DFT results

We ran r²SCAN on HSE06 geometries on interstitial N in 4H-SiC [P63mc] (4H polytype, charge +2, spin 1/2, about Cs symmetry, nucleus: C with 4 Si at 1.84 to 1.90 Å, 3.66 Å from the atom with the most spin, mean of 4 alike) (remark: in a test radical the isotropic part was over 25% off the all-electron value) and found that its isotropic ¹³C hyperfine coupling a is 9.67 MHz and its axial ¹³C hyperfine coupling b (A∥ = a + 2b) is 3.01 MHz.